Within optB88-vdW//rev-vdW-DF2, Ni overlayer of adatoms on Al-terminated NiAl(100) (lateral cell area: 1.0 nm²) (remark: not checked against measurements; the program warned about an electronic state) is found to have an adlayer formation energy per adsorbate at 4.0/nm², with bulk Ni as the reference state of -0.43 eV, an adlayer formation energy per adsorbate at 6.0/nm², with bulk Ni as the reference state of -0.40 eV, an adlayer formation energy per adsorbate at 8.0/nm², with bulk Ni as the reference state of -0.35 eV and an adlayer formation energy per adsorbate at 20.1/nm², with bulk Ni as the reference state of -0.06 eV.

A Hf–Zn defect pair (Hf(In)–Zn(Ga)) in GaInO₄Zn (P2/m) (Ga and Zn ordered in rows, charge +1, spin 1/2, on the In site with 6 O at a mean 2.19 Å, about Cs symmetry, nucleus: Zn with 5 O at 1.96 to 2.20 Å, 2.05 Å from the atom with the most spin, mean of 2 alike) was studied in PBEsol on HSE06 geometries (remark: not a gapped ground state in this method; the isotropic part lacks core polarization), where its isotropic hyperfine coupling constant of ⁶⁷Zn equals -12.9 MHz and its b(⁶⁷Zn) (hyperfine convention A∥ = a + 2b) equals -1.70 MHz.

The reaction O-InEt2* + NH3 → O-InEt(NH2)* + C2H6 (co-reactant's ligand exchange; following O-H* + InEt3 → O-InEt2* + C2H6; the grafted In is bonded to one O and one OH of the surface) on α-cristobalite SiO₂(101) with a single-silanol surface concentration of 4.9 × 10¹⁴ cm⁻² (lateral cell size 1.63 nm²) was studied in HSE06-D3(BJ)//r2SCAN+rVV10 with a ωB97M-V cluster correction (remark: not checked against measurements; includes a rearrangement of the surface), where its E(pre-reaction complex) − E(surface) − E(gas-phase reactant) equals -0.80 eV.

Si substituting for O (Si(O)) in bixbyite In₂O₃ (1×10²⁰ cm⁻³ defects in the +4 charge state, Si displaced on relaxation into an interstitial–vacancy-like pair, without phonon–carrier scattering) was studied in HSE06 (partly with r2SCAN force constants) + T-matrix and Boltzmann transport (remark: the same calculation in r2SCAN missed its lab check on dopants that give free carriers; the defect's scattering is probably a little low), where its kL (T = 200 K) equals 8.58 W m-1 K-1, its kL (T = 400 K) equals 5.36 W m-1 K-1 and its kL (T = 600 K) equals 4.18 W m-1 K-1.

Within RPBE at r2SCAN's lattice, a Si–Zr defect pair (Si(Y)–Zr(Y)) in bixbyite O₃Y₂ (charge -2, C1 symmetry, local vibrational mode: the only one found about its light atoms, mainly a stretch of O-Si) (remark: its lab check passed, but had no case like this) is found to have a harmonic frequency of 652 cm⁻¹.

As_2O≡Ga• near Al₂O₃ on cation-terminated In₀.₅Ga₀.₅As(001) (0.5 Å into the In0.5Ga0.5As from interface 1, the upper cation-terminated (001) face of In0.5Ga0.5As against Al2O3, total charge 0, reaction: among the atoms of Ga-H + HCl, a step that breaks Cl-H and forms In-Cl, Al-O and H-H) was studied in HSE (remark: one path at one site in one model; the H2 is bound to the site; an end point may not be fully relaxed; not checked against measurements), where its IS energy vs. isolated neutral passivated site + HCl(g) equals 0.31 eV.

A surface Si atom (bonded to 3 Si, and to C of the adsorbate; 0.4 Å below the adsorbate-free surface's top heavy atom; one of 2 alike) beside the adsorbed product of the step MgCp2 → Mg(C5H5)* + C5H5* on pristine p(2×2)-reconstructed Si(100) with buckled dimers (surface coverage 0.85 nm⁻²) was studied in r2SCAN on r2SCAN+rVV10 geometries (remark: the product may have lower forms), where its net Bader charge of the silicon atom in the ground state equals 0.23 e and its final-state Bader charge of Si, including the core-hole charge equals -0.81 e.

Within HSE, a threefold-coordinated In atom (two P neighbors, one O neighbor, one dangling bond) near the HfO₂/In-terminated InP(001) interface (0.9 Å into the InP from interface 2, the lower cation-terminated (001) face of InP against HfO2, total charge +1, reaction: In-H → bare In + H in a nearby bond) (remark: one path at one site in one model; an end point may not be fully relaxed; more than one step, with one saddle converged; the products have a lower arrangement; not checked against measurements) is found to have an energy of the transition state relative to the final state of 0.46 eV.

A Ga atom (with a share of the trapped electrons; neighbours O at 1.84, 1.86 and 1.95 Å; nearest metal Ga at 2.41 Å; 2.73 Å from the defect) at interstitial H (charge -1; as a hydroxyl; nearest metals Ga at 2.3 Å, Zn at 2.6 Å, Zn at 2.7 Å, Ga at 2.7 Å and Ga at 3.4 Å) in amorphous Ga-Zn oxide (Ga:Zn = 1:5) was studied in r²SCAN (remark: not checked against measurements; a learned potential made the glass; metals trap two of the electrons, and in HSE06 such forms are almost never as stable as charge +1; without the cell's charged background, about 0.2 eV higher per unit of positive charge; with the core hole its sign may differ), where its initial-state contribution to the Ga 1s binding energy shift from the average over Ga atoms in the defect-free film equals -0.29 eV and its initial-state Ga 1s core-level shift (CLS) from the same atom's binding energy in the pristine structure equals -0.04 eV.

O migration by the interstitial mechanism in Ta2C (P-3m1) (at the highest saddle for diffusion in three dimensions, O next to 6 Ta, host C displaced off the lattice sites) was studied in r²SCAN, where its shortest O-Ta interatomic distance equals 2.22 Å and its off-centre distance of oxygen from the closest ideal carbon site (vacated) equals 0.03 Å.

the elementary step NHN* + * → N₂* + H* on Ir(100) was studied in rev-vdW-DF2 (remark: not checked against measurements), where its reaction energy E_rxn, non-interacting separate adsorbates equals -0.40 eV.

Within PBE0-D3(BJ)/SMD//B3LYP-D4, the aqueous cleavage of the Si-Ge bond of SiH2-Ge on an edge of a ten-atom cage cut from silicon and capped with H, as on a (100) face, with Si elsewhere (a cluster model of SiGe) by F⁻ (3 further explicit waters, etchant at 1 mol/L, associative path) (remark: this method missed its lab check; ωB97M-V's barriers for Ge and SiGe are far above those from measured etch rates) is found to have a free energy of activation ΔG_act (25 °C, max. rise from reactants or any prior minimum) of 93.9 kJ/mol and a log10 of the per-bond transition state theory rate in s⁻¹ at 25 °C in 1 M etchant of -3.7.

Within HSE06 on r2SCAN+rVV10 geometries, B/Gd co-doped rocksalt AlN with 4.17% B and 4.17% Gd on the cation sites (cell and ions relaxed to zero stress, single Al₄₄B₂Gd₂N₄₈ SQS cell) (remark: this method missed its lab check; 4f levels left out) is found to have a calculated energy gap (counting any defect levels) of 4.58 eV.

Within PBEsol ΔSCF on r2SCAN+rVV10 geometries, a C atom (bonded to 3 H and C; one of 4 alike) of intact adsorbed SiH3(NiPr2) on surface-hydroxylated m-ZrO₂(-111) (4.5 OH_br/nm²) (surface coverage 0.75 nm⁻²) (remark: not checked against measurements; a bond of the surface opens) is found to have a C 1s CLS vs. the C site with 3 H and one C as bonded neighbors in gas-phase SiH₃(NiPr₂) of -1.30 eV.

Within r2SCAN+rVV10, the ligand transfer F* + ZrCl4 → Cl* + ZrFCl3, which hands Cl to a top La atom (originally bonded to 9 F) on LaF₃(0001) slab (A = 1.33 nm² per surface cell) is found to have a Bader charge of the reacting F atom in the activated complex of -0.80 e, a Bader charge of the reacting Zr atom in the activated complex of 2.56 e and a Bader charge of the reacting Cl atom in the activated complex of -0.70 e.

Ga on Ge's site next to P on Ge's site in diamond-cubic Ge (Fd-3m) (at the measured lattice, charge 0, atom: Ge with 1 P at 2.40 Å and 3 Ge at 2.46 to 2.47 Å, 2.4 Å from the defect) was studied in r2SCAN ΔSCF (remark: such values missed their lab check; one k-point can split like atoms by about 0.3 eV), where its Ge 2p BE shift vs. pristine crystal equals 0.38 eV, its Ge 2p initial-state CLS vs. defect-free bulk equals 0.34 eV and its core-hole screening component of the germanium 2p XPS chemical shift vs. the defect-free crystal equals 0.04 eV.